DFT results

Calculations on the Langmuir–Hinshelwood step Al(N(CH₃)₂)3* + Ti(CH₃)Cl₃* → Al(N(CH₃)₂)3Cl* + Ti(CH₃)Cl₂* on the Al-terminated Al₃Ti(110) slab with rev-vdW-DF2 (remark: this method puts whole depositions too far uphill) yield a reaction energy (each species adsorbed separately) of 0.54 eV.

Calculations on tetragonal (P42/nmc) Hf0.75Zr0.25O2 with Si on 6.25% of the cation sites (stress-free, one quasi-random Hf23Zr7Si2O64 cell) with LDA (remark: not checked against measurements; the tetragonal cell is distorted, and is tetragonal only on average) yield a shortest edge of the pseudocubic cell of 4.992 Å, a middle edge of the pseudocubic cell of 5.007 Å and a longest edge of the pseudocubic cell of 5.125 Å.